Computed values

Task: estimate the r²SCAN+rVV10 result for the reaction Si-H + H2O → Si-OH + H2 of one molecule with one Si-H bond in hydrogenated amorphous silicon carbonitride (SiCN:H) with 39% H (modelled as Si36N22C28H54) (at one 1.5 Å bond picked as typical, with the attacked Si bonded to 1 H, 1 N and 2 C, and the leaving H to 1 Si) (remark: this method missed its lab check on reaction energies; the glass is a bond-switching model).
Answer: reaction free energy (25 °C, 1 bar of each gas, by-product in the gas phase) -1.12 eV, reaction free energy (400 °C, 1 bar of each gas, by-product in the gas phase) -1.01 eV and reaction free energy (900 °C, 1 bar of each gas, by-product in the gas phase) -0.91 eV

Task: estimate the r²SCAN+rVV10 result for the reaction Si-O + HF → Si-F + H-O of one molecule with one Si-O bond in OSG network (SiCOH) of composition Si27C18O45H54 with 1.5 silicon atoms per CH3 group (representative scissile bond of 1.63 Å, attacked Si center bearing 3 O and 1 C, departing O 2-fold coordinated by Si with a bond angle of 145°) (remark: this method missed its lab check on reaction energies; the glass is a bond-switching model).
Answer: G(products) − G(reactants) at 25 °C with each gas at 1 bar 0.14 eV, G(products) − G(reactants) at 400 °C with each gas at 1 bar 0.69 eV and G(products) − G(reactants) at 900 °C with each gas at 1 bar 1.38 eV